Relaxed structures from a DFT study of a Ga vacancy near the interface of Al2SiO5 on GaN(0001)

They can include metastable forms and reference structures, such as a clean host or a free molecule. Learned potentials proposed many of the starting structures, and made any amorphous part.

A periodic cell (Al60Ga149H8N150O152Si30, charge +2, net moment 1 μB), relaxed in HSE06:
549
Lattice="11.037 11.47 0 -11.92 11.47 0 0.5053 -0.5656 23.5528" pbc="T T T"
N 0.473 1.661 0.038
N 2.671 3.952 0.048
N -1.214 7.822 0.024
N -4.238 8.58 0.036
N 7.268 8.68 0.027
N -10.443 10.132 0.031
N -8.32 12.384 0.04
N -3.869 17.038 0.041
N -3.401 5.529 0.069
N 0.978 10.129 0.101
N -2.089 10.865 0.072
N 9.411 10.896 0.064
N 3.165 12.3 0.086
N 0.041 13.12 0.061
N 2.276 15.401 0.099
N -1.605 19.318 0.055
N 4.152 9.075 0.32
Ga -7.812 7.532 0.521
Ga -3.436 12.193 0.485
Ga 8.043 12.202 0.517
Ga -6.512 12.878 0.511
Ga 4.943 12.946 0.539
Ga -4.334 15.19 0.522
Ga 7.139 15.19 0.55
Ga -0.787 3.004 0.629
Ga 1.427 5.359 0.557
Ga -1.596 5.997 0.582
Ga -4.765 6.808 0.626
Ga 0.585 8.294 0.6
Ga -5.597 9.818 0.563
Ga 5.966 9.878 0.647
Ga -8.631 10.544 0.594
Ga -1.216 14.46 0.641
Ga -7.509 15.691 0.64
Ga 4.088 15.969 0.588
Ga 1.012 16.755 0.64
Ga -2.005 17.479 0.606
Ga -2.531 9.061 0.693
Ga 2.766 10.496 0.724
Ga -11.778 11.377 0.702
Ga -0.342 11.378 0.737
Ga -9.695 13.629 0.673
Ga 1.818 13.63 0.705
Ga -4.959 18.472 0.683
Ga 0.185 19.799 0.659
Ga -2.943 20.587 0.674
N 4.25 7.833 0.997
N 3.814 7.747 2.347
N -3.862 3.746 2.518
N 1.475 5.339 2.526
N -1.633 6.048 2.549
N -7.838 7.572 2.523
N -5.61 9.886 2.525
N -3.435 12.169 2.469
N 8.066 12.182 2.491
N -6.506 12.925 2.483
N 4.97 12.93 2.512
N -4.3 15.223 2.493
N -7.387 16.026 2.503
N -0.756 3.001 2.578
N -4.737 6.811 2.581
N 0.584 8.354 2.552
N -2.513 9.104 2.618
N 5.91 9.943 2.588
N -8.694 10.625 2.551
N 2.76 10.655 2.641
N -11.791 11.392 2.62
N -9.6 13.688 2.595
N 1.86 13.674 2.627
N -1.217 14.457 2.586
N 4.085 15.974 2.558
N 1.006 16.772 2.585
N -2.074 17.518 2.554
N -5.144 18.297 2.566
N 0.146 19.811 2.586
N -2.935 20.588 2.615
N -0.34 11.392 2.651
Ga 5.005 6.334 3.136
Ga 1.91 7.109 3.129
Ga 0.548 1.717 3.238
Ga -2.534 2.495 3.176
Ga 2.745 4.026 3.182
Ga -0.306 4.795 3.183
Ga -3.41 5.534 3.178
Ga -6.514 6.297 3.173
Ga -1.186 7.822 3.211
Ga -4.3 8.594 3.199
Ga 7.21 8.641 3.228
Ga -7.374 9.343 3.179
Ga 4.149 9.478 3.246
Ga -10.449 10.123 3.232
Ga -2.122 10.898 3.223
Ga 9.386 10.914 3.221
Ga -5.183 11.657 3.171
Ga 6.321 11.718 3.213
Ga -8.261 12.402 3.194
Ga 3.214 12.44 3.24
Ga -2.99 13.939 3.168
Ga -6.049 14.704 3.153
Ga 5.412 14.719 3.179
Ga 2.327 15.478 3.204
Ga -0.754 16.242 3.211
Ga -3.831 16.985 3.187
Ga 1.47 18.541 3.23
Ga -1.619 19.302 3.222
Ga 0.996 10.127 3.259
Ga 0.097 13.181 3.263
N -2.531 2.484 5.13
N 2.767 4.011 5.123
N -0.304 4.783 5.132
N -3.412 5.537 5.137
N -6.516 6.301 5.133
N 4.963 6.321 5.077
N 1.928 7.097 5.089
N -7.388 9.36 5.139
N -5.186 11.663 5.126
N -8.275 12.415 5.145
N -2.985 13.944 5.122
N -6.075 14.721 5.098
N 5.409 14.715 5.137
N -3.858 17.006 5.13
N 0.558 1.714 5.179
N -1.184 7.84 5.161
N -4.302 8.601 5.152
N 7.18 8.61 5.163
N 4.102 9.38 5.17
N -10.472 10.131 5.175
N 1.002 10.136 5.197
N -2.103 10.898 5.168
N 9.384 10.908 5.165
N 6.302 11.68 5.162
N 3.208 12.422 5.189
N 0.109 13.177 5.205
N 2.316 15.47 5.161
N -0.764 16.24 5.154
N 1.444 18.543 5.174
N -1.636 19.308 5.166
Ga 4.528 4.533 5.748
Ga 0.117 -0.074 5.816
Ga 2.328 2.224 5.795
Ga -0.767 3.001 5.775
Ga -3.862 3.753 5.771
Ga 1.459 5.307 5.755
Ga -1.642 6.05 5.763
Ga -4.755 6.81 5.769
Ga 6.73 6.817 5.761
Ga -7.82 7.577 5.797
Ga 3.669 7.593 5.794
Ga 0.581 8.351 5.805
Ga -2.536 9.105 5.792
Ga 8.954 9.116 5.795
Ga -5.631 9.872 5.787
Ga 5.865 9.894 5.817
Ga -8.705 10.627 5.812
Ga 2.763 10.643 5.843
Ga -0.34 11.391 5.837
Ga -3.425 12.168 5.791
Ga 8.069 12.184 5.804
Ga -6.514 12.935 5.766
Ga 4.969 12.947 5.809
Ga 1.879 13.698 5.83
Ga -1.222 14.459 5.789
Ga -4.307 15.216 5.76
Ga 4.083 15.995 5.781
Ga 1.005 16.755 5.796
Ga -2.084 17.52 5.775
Ga 0.131 19.821 5.82
N -0.773 2.992 7.725
N -3.87 3.743 7.724
N 4.513 4.531 7.696
N 1.449 5.3 7.705
N -1.64 6.049 7.707
N -4.768 6.809 7.723
N 6.71 6.809 7.705
N -7.83 7.574 7.742
N 3.657 7.579 7.733
N -2.539 9.1 7.746
N 8.939 9.109 7.739
N -5.642 9.877 7.739
N -3.417 12.167 7.738
N 8.06 12.174 7.748
N -6.529 12.943 7.71
N -1.217 14.456 7.736
N -4.314 15.212 7.706
N 4.068 15.992 7.734
N 1 16.757 7.743
N -2.086 17.518 7.713
N 0.1 -0.08 7.774
N 2.314 2.221 7.759
N 0.582 8.363 7.761
N 5.841 9.881 7.762
N -8.721 10.625 7.773
N 2.758 10.626 7.802
N -0.344 11.381 7.799
N 4.952 12.941 7.754
N 1.871 13.686 7.794
N 0.125 19.836 7.771
Ga -0.315 4.776 8.335
Ga -3.42 5.544 8.306
Ga -5.198 11.673 8.341
Ga -6.094 14.728 8.343
Ga -3.864 17.011 8.299
Ga 0.53 1.709 8.376
Ga -2.533 2.488 8.376
Ga 2.758 4.022 8.363
Ga -6.531 6.294 8.405
Ga 4.953 6.293 8.393
Ga 1.898 7.073 8.384
Ga -1.193 7.831 8.353
Ga -4.316 8.591 8.368
Ga 7.172 8.588 8.366
Ga -7.399 9.338 8.422
Ga 4.083 9.341 8.441
Ga -2.124 10.876 8.419
Ga 9.362 10.886 8.407
Ga 6.288 11.677 8.373
Ga -8.273 12.404 8.39
Ga 3.206 12.406 8.427
Ga 0.088 13.175 8.397
Ga -2.979 13.952 8.367
Ga 5.389 14.733 8.372
Ga 2.316 15.488 8.4
Ga -0.762 16.24 8.354
Ga 1.449 18.544 8.39
Ga -1.647 19.306 8.36
Ga -10.484 10.147 8.452
Ga 0.997 10.142 8.477
N -3.408 5.548 10.235
N -3.853 17.016 10.224
N 0.501 1.698 10.342
N -2.531 2.493 10.341
N 2.736 4.013 10.33
N -0.309 4.762 10.288
N 1.896 7.065 10.317
N -1.166 7.814 10.292
N -4.334 8.579 10.316
N 7.158 8.566 10.302
N -5.208 11.701 10.266
N 6.272 11.692 10.307
N -2.97 13.969 10.326
N -6.111 14.74 10.287
N 5.373 14.743 10.32
N -0.753 16.234 10.304
N 1.436 18.547 10.325
N -1.641 19.292 10.296
N -6.549 6.272 10.367
N 4.939 6.264 10.35
N -7.405 9.309 10.373
N 4.08 9.306 10.398
N -2.168 10.868 10.393
N 9.316 10.881 10.367
N -8.284 12.395 10.359
N 3.2 12.394 10.396
N 0.067 13.167 10.36
N 2.296 15.486 10.37
N -10.508 10.178 10.456
N 0.984 10.172 10.5
Ga -1.649 6.042 10.84
Ga -4.328 15.263 10.838
Ga -2.096 17.514 10.839
Ga 2.283 2.212 10.86
Ga -3.881 3.793 10.861
Ga 1.431 5.306 10.938
Ga -4.763 6.783 10.885
Ga 6.72 6.78 10.884
Ga -5.638 9.896 10.916
Ga 5.859 9.874 10.922
Ga -6.52 12.942 10.92
Ga 4.965 12.948 10.946
Ga 1.845 13.685 10.899
Ga 0.108 19.811 10.938
Ga -0.777 3.013 10.956
Ga 4.492 4.507 11.018
Ga 0.579 8.325 10.955
Ga -2.559 9.028 10.997
Ga 8.916 9.053 11.002
Ga -0.438 11.412 11.047
Ga 11.043 11.408 11.027
Ga -3.479 12.194 10.953
Ga 8.013 12.183 10.97
Ga -1.217 14.481 10.965
Ga 4.056 15.986 11.046
Ga 0.989 16.79 10.956
Ga -7.858 7.54 11.111
Ga 3.639 7.524 11.108
Ga -8.678 10.598 11.076
Ga 2.821 10.601 11.13
H -2.398 8.698 12.486
H 9.094 8.938 12.525
O -5.54 10.375 12.636
O 2.206 2.077 12.721
O -3.897 3.783 12.713
O -1.701 5.65 12.685
O -4.645 6.376 12.669
O 6.164 10.172 12.651
O -4.382 15.297 12.686
O -2.141 17.14 12.682
O -5.082 17.882 12.674
O 1.164 5.461 12.836
O 0.917 8.171 12.786
O -3.592 12.56 12.822
O -6.487 13.294 12.782
O 5.027 13.26 12.819
O 1.795 13.541 12.763
O 0.294 19.691 12.755
O -0.387 3.151 12.87
O 4.115 4.153 12.878
O 3.533 7.084 12.885
O -8.272 10.424 12.855
O 3.332 10.478 12.906
O -0.858 11.845 12.898
O 10.626 11.809 12.899
O 7.909 12.47 12.866
O -0.807 14.624 12.867
O 3.73 15.617 12.918
O 0.739 16.934 12.855
O 3.06 18.584 12.89
Al -4.83 13.731 13.402
Al 6.689 13.684 13.432
Al 0.59 1.759 13.486
Al -0.345 4.827 13.464
Al -3.299 5.413 13.485
Al 0.162 13.236 13.514
Al -0.786 16.3 13.456
Al -3.737 16.882 13.484
Al -8.086 13.695 13.569
Al 3.43 13.684 13.609
Al 2.1 6.689 13.762
Al 1.728 18.062 13.839
Al 9.063 11.561 13.915
Al -2.445 11.655 13.882
O -3.375 10.091 13.994
Si -5.058 10.067 14.105
Si 0.518 8.83 14.214
Si 6.446 9.984 14.185
Si 0.036 20.259 14.223
Al -5.116 7.029 14.271
Al 6.323 6.994 14.288
O 8.136 10.007 14.305
Si -8.689 10.786 14.343
Si 4.208 4.753 14.406
O 1.327 10.205 14.435
Si 2.861 10.799 14.399
O -1.011 8.924 14.536
O -10.224 10.192 14.451
Si 3.866 16.198 14.451
O -3.346 7.043 14.595
O -5.559 8.625 14.595
O -8.498 12.352 14.617
O -3.827 18.44 14.639
O 5.909 8.576 14.736
O 3.008 12.368 14.692
O -1.454 20.267 14.744
O 5.498 5.563 14.817
O -3.154 15.898 14.824
O 5.132 17.057 14.839
O -2.783 4.49 14.889
Al -2.68 8.652 14.869
O 2.887 5.507 15.064
O 1.118 7.543 15.103
Al 8.802 8.512 15.072
O -4.847 13.809 15.082
O 6.75 13.778 15.118
O -7.908 14.712 15.098
O 3.697 14.69 15.138
O 2.528 16.93 15.097
O 0.72 18.983 15.077
O 0.744 1.696 15.164
O -0.319 5.253 15.246
O -5.459 11.134 15.223
O 5.959 11.127 15.177
O 0.302 13.131 15.187
O -0.707 16.67 15.234
O 9.332 12.128 15.5
O -2.263 12.206 15.472
O -7.998 10.271 15.8
O 3.509 10.253 15.866
Si -1.744 4.786 16.001
Si -2.139 16.17 15.969
O -3.006 9.238 16.427
Al -0.344 18.188 16.436
Al 0.934 0.717 16.51
Al 0.067 6.762 16.458
Al -6.443 11.139 16.613
Al 0.587 12.248 16.578
Si 6.217 13.827 16.587
Si -5.298 13.872 16.569
Al 5.109 11.038 16.672
Al 3.154 13.806 16.718
Al -8.44 13.859 16.679
O -1.397 3.357 16.782
O 8.565 8.687 16.8
O 4.854 12.921 16.848
O -6.695 12.991 16.835
O -1.832 14.796 16.805
O 1.727 3.488 16.889
Al 2.708 5.046 16.899
O -10.801 10.486 16.879
O 0.733 10.533 16.898
Al 9.037 13.045 16.872
O 1.331 14.925 16.907
O -2.212 17.543 16.875
O -1.793 6.098 16.971
Al -2.488 12.79 17.028
Al 2.339 16.448 16.96
O -9.345 12.401 17.238
O -5.389 15.341 17.171
O 6.134 15.273 17.236
Al -8.92 10.594 17.335
O 2.212 12.404 17.309
O -0.366 8.138 17.44
Al 2.605 10.6 17.413
O 1.034 17.606 17.394
O 1.419 6.162 17.458
O 6.701 6.801 17.53
O 7.355 13.008 17.529
O -0.772 19.508 17.533
O 3.839 6.623 17.584
O -4.198 13.127 17.596
Al -0.221 14.68 17.629
Al 0.216 3.189 17.653
O 3.906 3.875 17.704
O 3.445 17.966 17.657
O -0.281 1.34 17.826
O -4.778 6.724 17.79
O 6.482 10.069 17.793
O 3.538 15.263 17.758
Si -3.364 9.689 17.881
O -0.637 12.844 17.875
Si 0.349 9.406 18.018
Si 8.039 9.59 18.021
O -4.957 10.162 17.951
Al -3.495 18.255 18.03
Si -0.068 20.821 18.02
O 1.978 9.022 18.245
O -7.355 10.744 18.157
O 4.157 10.762 18.244
O -2.562 11.18 18.216
O 1.572 20.473 18.165
Al -3.051 6.702 18.27
Si 5.305 6.958 18.282
O 8.847 10.961 18.409
Al 1.987 18.739 18.427
Si -6.192 6.766 18.523
Al 2.394 7.294 18.487
Al -6.464 15.536 18.486
Al 5.083 15.445 18.61
O -3.025 8.412 18.824
O -0.591 15.655 19.016
O -0.204 4.021 19.097
O 4.994 8.271 19.149
Al -6.219 9.845 19.12
O 8.188 8.34 19.151
O -0.267 10.205 19.239
Al 10.255 11.565 19.245
O -3.097 16.855 19.208
O -0.657 21.65 19.235
O -2.659 5.256 19.276
O 5.403 5.631 19.338
O -6.646 8.157 19.26
Al 5.361 10.022 19.277
Al -1.204 11.632 19.262
Al 7.076 13.104 19.393
O -2.704 14.107 19.421
O -2.357 2.49 19.453
Al -4.367 13.463 19.46
Si -2.102 15.66 19.595
O 4.892 16.951 19.564
Si -1.731 4.031 19.663
O 5.751 14.206 19.66
O -5.79 14.484 19.714
O 6.465 11.482 19.998
O 1.682 18.418 20.045
O 2.22 6.97 20.132
O -4.446 11.955 20.361
O -0.792 0.866 20.888
O -6.003 10.05 20.903
O -1.224 12.422 20.893
Al 5.658 6.004 21.033
Al 8.06 8.215 21.028
O 5.396 9.856 21.214
O -1.694 15.375 21.222
O 1.41 2.567 21.284
O -1.359 3.733 21.275
O 2.386 4.712 21.273
O 0.111 5.928 21.292
O -2.087 7.334 21.267
O -5.127 7.466 21.315
O 6.487 7.469 21.32
O -8.465 9.119 21.33
O -3.397 9.807 21.349
O 8.097 9.951 21.314
O 1.315 11.048 21.336
O -10.141 11.111 21.304
O 0.999 14.02 21.324
O 1.937 16.165 21.323
O -2.417 18.773 21.262
O 7.21 13.322 21.352
O 4.171 13.979 21.441
O -4.19 14.153 21.392
O -0.118 20.114 21.446
Al -2.049 2.085 21.528
Al -5.816 5.835 21.522
Al -6.823 8.433 21.52
O 0.323 8.569 21.46
Si -4.625 10.81 21.468
Si 6.74 10.777 21.521
Al -2.463 13.721 21.495
O -7.344 13.875 21.453
Si 5.793 14.33 21.522
O 6.224 15.881 21.505
O -0.026 17.512 21.513
Si 1.98 17.801 21.499
O 3.617 18.15 21.532
Al 0.451 4.225 21.568
Si 2.531 6.327 21.573
O 4.173 6.652 21.649
O 3.026 9.047 21.605
Si -5.808 14.495 21.605
Al 0.087 15.697 21.607
Al 0.831 0.987 21.73
Al 3.052 3.166 21.745
Al -3.548 8.108 21.69
Si -0.598 7.258 21.809
Si -9.888 9.613 21.808
Al 0.402 12.436 21.751
Al 2.636 14.632 21.807
Al 4.634 8.366 21.872
Si 1.546 9.557 21.889
Si -0.957 18.796 21.861
O -5.953 16.09 21.958
H -2.936 4.974 22.604
H -1.576 10.222 22.608
H 9.895 10.268 22.599
H 3.606 11.725 22.621
H -7.85 11.843 22.574
H -3.35 16.525 22.577
N 2.143 6.484 23.249
N -4.712 11.099 23.251
N 6.734 11.098 23.294
N -2.011 1.916 23.428
N -2.444 13.412 23.4
N 5.882 14.122 23.429
N 1.904 17.979 23.386
N 0.216 4.151 23.5
N -5.985 5.697 23.533
N -6.811 8.747 23.472
N -5.614 14.101 23.468
N -0.209 15.634 23.525
